First-principles data

## low-density a-InGaZnO4 model with ρ = 4.75 g·cm⁻³, O atom (bonded to 2 Ga and 1 Zn at 1.85 to 2.11 Å), defect-free, quenched sample 2
r2SCAN with semicore states results
remark: such values missed their lab check; a learned potential made the glass
C_Q(¹⁷O): 5.21 MHz